Calculated properties

Al$_3$Ag$_5$(100) surface [C2/m], 9.2-Å-thick slab / DFT (r2SCAN) / work function: 4.3 eV
SnGe3Si2N8 [R-3m], B substituting for Si, 1 in 4 / DFT (r2SCAN) / calculated largest E$_g$ near the Fermi energy: 1.793 eV / calculated E$_{LUMO}$ − E$_{HOMO}$: 0.000 eV
lead(IV) oxide(001) surface [Pnma], 5.6-Å-thick slab / AM05 / E$_{vac}$ − E$_{CBM}$: 6.9 eV
Au$_2$Ca$_2$PSb [P3m1], Te-for-Sb substitution, 1 of 9 replaced / hybrid DFT (HSE06) (remark: doubtful) / energy of substitution: 0.2 eV
Ir$_4$Sc$_2$Mg$_2$B(101) surface [I4/mmm], 18.7-Å-thick slab / optB88-vdW / electronic density of states near the Fermi level (within about 0.2 eV): 0.246 states/eV per atom
MgB7 [Imma] / DFT (PBEsol) / formation energy: -0.1 eV per atom
SnPtSc(110) surface [F-43m], 11.2-Å-thick slab / BEEF-vdW / γ$_{surf}$: 1.2 J/m2
InFe$_2$Zr$_2$ [P4/mbm], Ti-for-Zr substitution, 1 of 12 replaced / DFT (PBEsol) / energy of substitution: 0.3 eV